Computed values

At the ωB97M-V/SMD//B3LYP-D4 level, the aqueous cleavage of the B-O bond of B(OH)2-OSi(OH)3 (a cluster model of borosilicate glass) by H3PO4 (1 further explicit water, etchant at 1 mol/L, associative path) (remark: this method missed its lab check) shows an electronic energy change on forming the reactant complex from the isolated reactants of -58.2 kJ/mol, an electronic energy of the first saddle point (B–O bond formation) measured from the separated reactants of -25.8 kJ/mol, an electronic energy change on forming the intermediate adduct from the isolated reactants of -29.2 kJ/mol, an electronic energy of TS2 (B-O bond cleavage and H transfer) relative to the separated reactants of -14.2 kJ/mol and a ΔE_elec of the product complex vs. separated reactants of -45.6 kJ/mol.
According to ωB97M-V/SMD//B3LYP-D4, the aqueous cleavage of the Si-O bond of Si(OH)-O at a corner of the cube Si8O12, whose other corners bear H (a cluster model of SiO2) by acid hydrolysis with H3O⁺ (1 M etchant, 3 more waters treated explicitly, associative channel) (remark: this method missed its lab check; probably too high, as the hydronium must stay beside the bond) has an electronic energy change on forming the reactant complex from the isolated reactants of -32.2 kJ/mol, an E_elec rel. to isolated reactants (TS1, Si-O formation/H transfer) of 20.3 kJ/mol, an electronic energy of INT1 (adduct) relative to the isolated reactants of 18.3 kJ/mol, an electronic energy of the second saddle point (2 H transferred) relative to the separated-reactant asymptote of 40.8 kJ/mol, an electronic energy of the second intermediate (adduct) relative to the isolated reactants of 35.3 kJ/mol and a relative electronic energy of TS3 (Si-O scission, separated reactants set to zero) of 40.0 kJ/mol.
At the ωB97M-V/SMD//B3LYP-D4 level, the attack of aqueous HF2⁻ on the SiGe cluster model SiF3-Si(SiH3)(GeH3)2 with cleavage of the Si–Si bond (1 M etchant, 3 more waters treated explicitly, associative channel) (remark: this method missed its lab check) shows an electronic energy change on forming the reactant complex from the isolated reactants of -41.2 kJ/mol, an electronic energy of the first saddle point (Si–F bond formation) measured from the separated reactants of -42.3 kJ/mol, an electronic energy of INT1 (adduct) relative to the isolated reactants of -80.0 kJ/mol, a ΔEel of the second saddle point vs. separated reactants, Si-F forms and H transfer of -66.7 kJ/mol, an electronic energy of the second intermediate (adduct) relative to the isolated reactants of -94.3 kJ/mol and an E_rel(Int3) vs. separated reactants, bond broken, new group on the centre of -70.8 kJ/mol.
According to ωB97M-V/SMD//B3LYP-D4, Ta–O bond cleavage in TaO(OH)2-OTaO(OH)2 (a cluster model of Ta2O5) by H3PO4 in aqueous solution (with 4 extra explicit water molecules and 1 M etchant, route where the new group first attaches to the metal) (remark: this method missed its lab check; includes the metal's uptake of water; the metal may hold too few waters; forms with a further bridge, which can be much lower, were left out) has an electronic energy change on forming the reactant complex from the isolated reactants of -183.3 kJ/mol, an electronic energy of the first saddle point (Ta–O bond formation) measured from the separated reactants of -154.5 kJ/mol, an electronic energy ΔE of intermediate 1 (bond unbroken, new ligand other than H₂O on the metal centre) with respect to the free reactants of -202.7 kJ/mol, an electronic energy of TS2 (Ta–O bond formation) relative to separated reactants of -178.8 kJ/mol, an IM2 electronic energy vs. isolated reactants (non-water ligand added to metal, target bond unbroken) of -201.6 kJ/mol and a ΔEel of the H-transfer transition state TS3 vs. separated reactants of -159.9 kJ/mol.
At the ωB97M-V/SMD//B3LYP-D4 level, Si–O bond cleavage in Si(OH)3-OH by H2O in the aqueous phase (microsolvated with 1 extra H2O, in neat H2O, associative (via adduct)) (remark: this method missed its lab check) shows an electronic energy change on forming the reactant complex from the isolated reactants of -32.8 kJ/mol, an electronic energy of the first saddle point (Si–O bond formation) measured from the separated reactants of 10.1 kJ/mol, an electronic energy change on forming the intermediate adduct from the isolated reactants of 8.2 kJ/mol, a second-transition-state electronic energy ΔE measured from the isolated reactants (Si–O bond scission accompanied by 2 H transfers) of 59.1 kJ/mol and a ΔE_elec of the product complex vs. separated reactants of -32.6 kJ/mol.
At the ωB97M-V/SMD//B3LYP-D4 level, aqueous-phase HF attack cleaving the Zr–N linkage of the ZrF3-NH2 cluster representing an oxidized zirconium nitride surface (with 3 extra explicit water molecules and 1 M etchant, route where the new group first attaches to the metal) (remark: this method missed its lab check; includes the metal's uptake of water; the metal may hold too few waters) shows an electronic energy change on forming the reactant complex from the isolated reactants of -200.7 kJ/mol, an E_elec rel. to isolated reactants (TS1, Zr-F formation/H transfer) of -178.7 kJ/mol, a ΔE_elec (separated reactants → INT, bond intact, new metal-bound group other than H2O) of -247.0 kJ/mol, an electronic energy of TS2 (Zr-N bond cleavage) relative to the separated reactants of -209.4 kJ/mol and a ΔE_elec of the product complex vs. separated reactants of -255.8 kJ/mol.
At the ωB97M-V/SMD//B3LYP-D4 level, the aqueous cleavage of the Si-H bond of Si(OH)3-H by HF2⁻ with NH4⁺ (3 further explicit waters, etchant at 1 mol/L, its parts already together, associative path) (remark: this method missed its lab check) shows an electronic energy change on forming the reactant complex from the isolated reactants of -53.2 kJ/mol, an electronic energy of the first saddle point (Si–F bond formation) measured from the separated reactants of -11.9 kJ/mol, an electronic energy change on forming the intermediate adduct from the isolated reactants of -39.4 kJ/mol, an electronic energy of the second transition state (Si–H bond breaking with hydrogen transfer) with respect to the isolated reactants of 1.6 kJ/mol and a ΔE_elec of the product complex vs. separated reactants of -124.5 kJ/mol.
According to ωB97M-V/SMD//B3LYP-D4, the acidic hydrolysis of SiF3-H with H3O⁺ in aqueous solution (Si–H bond scission) (1 M etchant, 3 more waters treated explicitly, associative channel) (remark: this method missed its lab check; probably too high, as the hydronium must stay beside the bond) has an electronic energy change on forming the reactant complex from the isolated reactants of -19.2 kJ/mol, an electronic energy of the first transition state relative to the separated reactants (2 Si-O bonds form and H transfer) of 18.8 kJ/mol, an electronic energy change on forming the intermediate adduct from the isolated reactants of -15.0 kJ/mol, an electronic energy of the second transition state (Si–H bond breaking with hydrogen transfer) with respect to the isolated reactants of 38.0 kJ/mol and a ΔE_elec of the product complex vs. separated reactants of -74.3 kJ/mol.
At the ωB97M-V/SMD//B3LYP-D4 level, the reaction of HF and H3O⁺ with GeH(GeH3)(OH)-GeH3 in water breaking the Ge-Ge bond (cluster model of Ge) (microsolvated by 3 additional H2O, c(preassociated etchant) = 1 mol/L, associative path) (remark: this method missed its lab check) shows an electronic energy change on forming the reactant complex from the isolated reactants of -54.6 kJ/mol, an E_elec rel. to isolated reactants (TS1, Ge-F formation/H transfer) of -47.7 kJ/mol, an electronic energy of INT1 (adduct) relative to the isolated reactants of -62.6 kJ/mol, a ΔEel(TS2, Ge–Ge cleavage) vs. separated reactants of 78.2 kJ/mol, an INT2 electronic energy relative to infinitely separated reactants (bond broken, new substituent on the central atom) of 84.3 kJ/mol and a ΔEel of the H-transfer transition state TS3 vs. separated reactants of 84.7 kJ/mol.
At the ωB97M-V/SMD//B3LYP-D4 level, the aqueous cleavage of the Si-O bond of Si(OH)3-OC2H5 (a cluster model of deposited SiO2) by water (helped by H3PO4) (1 M etchant, 3 more waters treated explicitly, associative channel) (remark: this method missed its lab check) shows an electronic energy change on forming the reactant complex from the isolated reactants of -47.8 kJ/mol, an E_elec rel. to isolated reactants (TS1, Si-O formation/H transfer) of -8.1 kJ/mol, an electronic energy of INT1 (adduct) relative to the isolated reactants of -14.6 kJ/mol, an electronic energy of the second transition state (hydrogen transfer) with respect to the isolated reactants of -5.2 kJ/mol, an electronic energy of the second intermediate (adduct) relative to the isolated reactants of -14.7 kJ/mol and a relative electronic energy of TS3 (Si-O scission, separated reactants set to zero) of -13.1 kJ/mol.
According to ωB97M-V/SMD//B3LYP-D4, Si–Si bond rupture in aqueous medium with OH⁻ as the etching species (silicon represented by the cluster SiH(SiH3)2–SiH3) (1 additional explicit water molecule(s), etchant 1 mol/L, associative pathway) (remark: this method missed its lab check; with so few waters the separated reactants lie too high, so the etchant seems too reactive) has an electronic energy change on forming the reactant complex from the isolated reactants of -14.3 kJ/mol, an electronic energy of the first saddle point (Si–O bond formation) measured from the separated reactants of -20.6 kJ/mol, an electronic energy of INT1 (adduct) relative to the isolated reactants of -42.1 kJ/mol, a ΔEel(TS2, Si–Si cleavage) vs. separated reactants of -22.7 kJ/mol, an INT2 electronic energy relative to infinitely separated reactants (bond broken, new substituent on the central atom) of -26.0 kJ/mol and a ΔEel of the H-transfer transition state TS3 vs. separated reactants of -15.0 kJ/mol.
According to ωB97M-V/SMD//B3LYP-D4, Si-O bond cleavage in Si(OH)2-O of ring Si(OH)2O(SiH2O)3 by H2F3⁻ in water (SiO2 cluster model) (1 M etchant, 3 more waters treated explicitly, associative channel) (remark: this method missed its lab check) has an electronic energy change on forming the reactant complex from the isolated reactants of -54.3 kJ/mol, an E_elec rel. to isolated reactants (TS1, Si-F formation/H transfer) of -41.0 kJ/mol, an electronic energy change on forming the intermediate adduct from the isolated reactants of -46.0 kJ/mol, an electronic energy of TS2 (Si-O bond cleavage and H transfer) relative to the separated reactants of -38.8 kJ/mol and a ΔE_elec of the product complex vs. separated reactants of -68.8 kJ/mol.
According to ωB97M-V/SMD//B3LYP-D4, the aqueous oxidation of the Si-B bond of SiH2(OH)-BH3⁻ (a cluster model of boron-doped silicon) by H2O2 with HCl (microsolvated by 3 additional waters, 1 M etchant with its components preassociated, oxidation in a single step) (remark: this method missed its lab check) has an electronic energy change on forming the reactant complex from the isolated reactants of -50.8 kJ/mol, an electronic energy of the transition state relative to the separated reactants (Si-O forms, B-O forms, Si-B breaks, O-O breaks and H transfer) of 58.7 kJ/mol and a ΔE_elec of the product complex vs. separated reactants of -566.9 kJ/mol.